Calculated properties

Within r²SCAN+rVV10, the reaction Ge2H6(g) → GeH3* + GeH3* (dissociative adsorption) at the two atoms of one dimer (bare Si and bare Si) on otherwise H-covered Si0.25Ge0.75(001)-2×1, strained to the lattice of Si (−3.0%) (2.36 nm² cell) (remark: one random arrangement of the alloy) is found to have a Ge-Si distance at the transition state (a bond that the reaction forms, shorter of two) of 2.76 Å, a Ge-Si distance at the transition state (a bond that the reaction forms, longer of two) of 3.32 Å, a Ge-Ge distance at the transition state (a bond that the reaction breaks) of 2.62 Å and a lower bound on the transition state's imaginary frequency of 108 cm-1.